compound & space group & system & method & remark & result & experimental value \\
\hline
trigonal dititanium carbide & No. 166 & - & PBE+rVV10L & doubtful: it includes the strain energy of another functional's geometry & ΔE$_f$ -0.69 eV atom⁻¹ & - \\
TaNbC2 & P4/mmm & - & LAK & - & V/N 11.4 Å3/atom & - \\
MoReS$_4$ & No. 8 & isolated sheet, 2 monolayers & PBE+D3(BJ) & - & cleaving energy 0.59 J m-2 & - \\
wurtzite indium phosphide & No. 186 & (11$\bar{2}$0) face, film 10.4 angstroms in thickness & r2SCAN+SOC & - & electron affinity 3.86 eV & InP (F-43m): electron affinity = 4.4 eV (300 K) \\
ordered Cs$_{0.5}$Rb$_{0.5}$Ti$_2$CP & No. 107 & - & PET-OMat-S (machine-learned potential) & - & polycrystalline shear modulus in the Voigt-Reuss-Hill approximation 13.87 GPa; VRH Young's modulus 37.87 GPa; maximum zone-centre phonon frequency ω$_{max}$ of the modelled cell 558.7 1/cm; mixing energy relative to RbTi$_2$CP and CsTi$_2$CP in the P4mm structure 3.284 meV atom⁻¹; Poisson's ratio (Voigt–Reuss–Hill average) 0.366 & - \\
hexagonal gallium phosphide & - & - & SevenNet-l3i5+D3(BJ) (machine-learned potential) & - & ΔE$_f$ -0.39 eV atom⁻¹ & GaP (sphalerite, F-43m): formation enthalpy = -24.4 kcal/mol (298 K, dissociation pressure) \\
ordered Ta$_{0.75}$Nb$_{0.25}$C & No. 47 & neutral vacant C site (Va$_\text{C}$) (site 2 of 3), 32-atom supercell, referenced to the pure elements & DFT-PBEsol & - & formation energy E$_f$ 0.53 eV & - \\
BaAl$_2$B$_2$O$_7$ & No. 155 & neutral vacant O site (Va$_\text{O}$) (2-fold site), 48-atom supercell, referenced to the pure elements & DFT-PBEsol & - & formation energy E$_f$ 5.51 eV & - \\